Crystal & Case & Functional & Remark & Quadrupole coupling C_Q of ¹⁷O [MHz] \\
\hline
InGaZnO4 (amorphous) & O atom (bonded to 2 In, 1 Ga and 1 Zn at 1.96 to 2.20 Å), undefected host, quenched structure no. 7 & r2SCAN with semicore states & such values missed their lab check; a learned potential made the glass & -3.18 \\